DFT results

crystal  symmetry  case  theory  remark  result
MnFeCo20Ni2  Amm2  -  MEAM (force field)  -  cell volume per atom 11 Å³ per atom
tetragonal BiSn3Rh4Sr2  P-4m2, no. 115  neutral tin vacancy (5-fold site), 30-atom host supercell  SOGGA  -  density of states N(E) averaged over approximately E_F ± 0.4 eV 0.578 states/eV per atom
Cd3S2Te  Fdd2  (010) surface, 6.4 Å film  hybrid DFT (HSE06)  -  E_surf 0.3 J/m2
PbSbO2I  Cmcm  (100) surface, 11.5 Å film  BEEF-vdW  doubtful: it includes the strain energy of another functional's geometry  E_surf 0.5 J/m2
NaMoCl6  R-3  neutral Na-on-Mo antisite, 32-atom cell  DFT (r2SCAN)  -  average outward displacement of the defect's nearest neighbors 0.422 Å; maximum displacement of a host atom from its unrelaxed position 0.425 Å
Ag2InSe2S  Cc  (010) surface, 12.5 Å film  r2SCAN+D3(BJ)-ATM  doubtful: it includes the strain energy of another functional's geometry  E_surf 0.5 J/m2
tetragonal Ga2AuPdCa (100) surface  P4/nmm, no. 129  6.3 Å thick layer  HISS  -  computed E_g 0.0 eV
rhombohedral SnAu5  R32, no. 155  titanium substitutional on gold (next to 9 Au and 3 Sn), 1 of 20 replaced  DFT (PBEsol)  -  density of states N(E) averaged over approximately E_F ± 0.4 eV 0.410 states/eV per atom
LaGaAl3  I4mm  neutral La-on-Al antisite (4-fold site), 45-atom cell  DFT (PBEsol)  -  density of states N(E) averaged over approximately E_F ± 0.4 eV 0.475 states/eV per atom
tetragonal Al4InSb5  I-4m2, no. 119  neutral aluminum self-interstitial, 30-atom host supercell  hybrid DFT (HSE06)  -  computed largest gap near E_F 0.357 eV; computed highest occupied to lowest unoccupied eigenvalue gap 0.000 eV
monoclinic Al5CuNi6  C2/m, no. 12  gallium substitutional on nickel (next to 7 Al, 1 Cu and 6 Ni), 1 of 12 replaced  DFT (PBEsol)  -  density of states N(E) averaged over approximately E_F ± 0.4 eV 0.427 states/eV per atom
Ba2Nb13ZnO18  Fmm2  -  hybrid DFT (HSE06)  -  density of states N(E) averaged over approximately E_F ± 0.4 eV 0.184 states/eV per atom
rhombohedral InRu4Nb3  R-3m, no. 166  vanadium substitutional on niobium (8-fold site), 1 of 12 replaced  MS1  doubtful: it includes the strain energy of another functional's geometry  energy of substitution -0.4 eV
orthorhombic Al4CoTi  Amm2, no. 38  neutral aluminum vacancy (site 2 of 4), 36-atom host supercell, chemical potentials taken from the elemental phases  PET-OMat-S (machine-learned potential)  -  formation energy 1.6 eV
tetragonal NiRu2Y3 (110) surface  P4/mmm, no. 123  9.5 Å thick layer  hybrid DFT (HSE06)  -  electron work function 3.4 eV
hexagonal Bi2SrO6 (10-11) surface  P6_3/mcm, no. 193  6.6 Å thick layer  EV93  -  E_vac − E_VBM 6.3 eV